amorphous ternary oxide containing indium and zinc in a mole ratio of 1 to 3, O atom (bonded to 3 In and 1 Zn at 2.10 to 2.20 Å), quenched, defect-free, sample ID 6
functional: r2SCAN
remark: such values missed their lab check; a learned potential made the glass
quadrupole coupling C_Q of ¹⁷O: 2.34 MHz
field-gradient asymmetry η: 0.43

a-InGaZnO4 (cooling rate 3 K/ps), O atom (bonded to 2 In, 1 Ga and 1 Zn; 2.67 Å from the defect) at an O vacancy with one H 2.3 Å away (charge -1; as H on metal; the missing O was bonded to 2 In and 1 Ga; the metals nearest to the vacant site are Ga at 1.4 Å, In at 1.8 Å, In at 2.2 Å, Ga at 3.3 Å and Zn at 3.5 Å)
functional: LAK on r²SCAN geometries
remark: such values missed their lab check; a learned potential made the glass; metals trap two of the electrons, and in HSE06 such forms are almost never as stable as charge +1
quadrupole coupling C_Q of ¹⁷O: -3.28 MHz

amorphous ternary oxide containing indium and zinc in a mole ratio of 1 to 2, O atom (bonded to 4 Zn; 3.91 Å from the defect) at an O vacancy with one H 3.9 Å away (charge -1; as H on metal; the missing O was bonded to 1 In and 3 Zn; the metals nearest to the vacant site are In at 1.7 Å, Zn at 1.8 Å, In at 2.4 Å, In at 2.5 Å and Zn at 3.2 Å)
functional: r2SCAN
remark: such values missed their lab check; a learned potential made the glass; it may ionize in a larger cell; metals trap two of the electrons, and in HSE06 such forms are almost never as stable as charge +1; includes a lasting rearrangement of the glass
quadrupole coupling C_Q of ¹⁷O: -3.09 MHz
field-gradient asymmetry η: 0.85

amorphous In-Ga-Zn oxide (In:Ga:Zn = 1:4:1), O atom (bonded to 1 In, 2 Ga and 1 Zn at 1.88 to 2.27 Å), defect-free, quenched sample 8
functional: HSE06 on r²SCAN geometries
remark: such values missed their lab check; a learned potential made the glass
quadrupole coupling C_Q of ¹⁷O: 1.85 MHz

non-crystalline In–Ga–Zn oxide with [In]:[Ga]:[Zn] = 1:3:6, O atom (bonded to 2 In and 2 Zn; 2.61 Å from the defect) at interstitial H (charge -1; as H on metal; nearest metals Zn at 1.6 Å, Zn at 1.8 Å, Ga at 2.5 Å, Zn at 3.1 Å and In at 3.2 Å)
functional: HSE06 on r²SCAN geometries
remark: such values missed their lab check; a learned potential made the glass; usually not the lowest form at this charge; the sign means little, as η is near 1
quadrupole coupling C_Q of ¹⁷O: 2.61 MHz

non-crystalline In–Ga–Zn oxide with [In]:[Ga]:[Zn] = 1:1:2, O atom (bonded to 4 Zn; 3.47 Å from the defect) at an O vacancy holding two H (charge 0; as two H on metals; the missing O was bonded to 2 In and 2 Zn; nearest metals Zn at 1.8 Å, In at 2.2 Å, In at 2.4 Å, Zn at 2.6 Å and Ga at 3.3 Å)
functional: LAK on r²SCAN geometries
remark: such values missed their lab check; a learned potential made the glass
quadrupole coupling C_Q of ¹⁷O: -1.88 MHz

amorphous ternary oxide containing indium and gallium in a mole ratio of 1 to 5, O atom (bonded to 2 In and 1 Ga; 3.14 Å from the defect) at interstitial H (charge -1; as a hydroxyl; nearest metals Ga at 2.6 Å, Ga at 2.6 Å, Ga at 2.8 Å, Ga at 2.8 Å and In at 3.0 Å)
functional: r2SCAN
remark: such values missed their lab check; a learned potential made the glass; the structure isn't a minimum in HSE06; metals trap two of the electrons, and in HSE06 such forms are almost never as stable as charge +1; includes a lasting rearrangement of the glass
quadrupole coupling C_Q of ¹⁷O: 5.66 MHz
field-gradient asymmetry η: 0.28

non-crystalline In–Ga–Zn oxide with [In]:[Ga]:[Zn] = 2:3:1, O atom (bonded to 1 In and 2 Ga at 1.86 to 2.24 Å), quenched, defect-free, sample ID 6
functional: r2SCAN
remark: such values missed their lab check; a learned potential made the glass; the sign means little, as η is near 1
quadrupole coupling C_Q of ¹⁷O: 6.32 MHz
field-gradient asymmetry η: 0.94

amorphous In-Ga-Zn oxide (In:Ga:Zn = 1:2:1), O atom (bonded to 1 In and 2 Ga; to 2 In and 2 Ga without the defect; 2.82 Å from the defect) at an O vacancy (charge 0; the missing O was bonded to 2 Ga and 2 Zn; nearest metals Ga at 1.3 Å, Zn at 1.8 Å, Zn at 2.0 Å, Ga at 2.4 Å and Ga at 3.2 Å)
functional: LAK on r²SCAN geometries
remark: such values missed their lab check; a learned potential made the glass; includes a lasting rearrangement of the glass
quadrupole coupling C_Q of ¹⁷O: -4.25 MHz

amorphous ternary oxide containing gallium and zinc in a mole ratio of 2 to 1, O atom (bonded to 1 Ga and 2 Zn; 3.40 Å from the defect) at an O vacancy with one H 2.6 Å away (charge -1; as H on metal; the missing O was bonded to 3 Ga; the metals nearest to the vacant site are Ga at 1.4 Å, Ga at 1.6 Å, Ga at 2.2 Å, Ga at 3.4 Å and Zn at 3.4 Å)
functional: HSE06 on r²SCAN geometries
remark: such values missed their lab check; a learned potential made the glass; metals trap two of the electrons
quadrupole coupling C_Q of ¹⁷O: -4.04 MHz

non-crystalline In–Ga–Zn oxide with [In]:[Ga]:[Zn] = 1:3:2, O atom (bonded to 2 Ga and 1 Zn; 2.76 Å from the defect) (the lower in coupling of 2 such) at an O vacancy (charge 0; the missing O was bonded to 1 In and 2 Ga; nearest metals Ga at 1.6 Å, Ga at 1.8 Å, In at 2.5 Å, Ga at 3.0 Å and Zn at 3.2 Å)
functional: r2SCAN
remark: such values missed their lab check; a learned potential made the glass
quadrupole coupling C_Q of ¹⁷O: 4.51 MHz
field-gradient asymmetry η: 0.44

amorphous ternary oxide containing indium and zinc in a mole ratio of 1 to 1, O atom (neighbours Zn at 2.04 Å (which has 3 O), In at 2.10 Å (6 O), In at 2.15 Å (5 O); 2.36 Å from the defect) at an O vacancy with one H 2.2 Å away (charge -1; as H on metal; the missing O was bonded to 2 In and 1 Zn; the metals nearest to the vacant site are Zn at 1.7 Å, In at 1.7 Å, In at 1.9 Å, Zn at 3.1 Å and Zn at 3.5 Å)
functional: r2SCAN
remark: such values missed their lab check; a learned potential made the glass; it may ionize in a larger cell; metals trap two of the electrons, and in HSE06 such forms are almost never as stable as charge +1
quadrupole coupling C_Q of ¹⁷O: 4.86 MHz
field-gradient asymmetry η: 0.36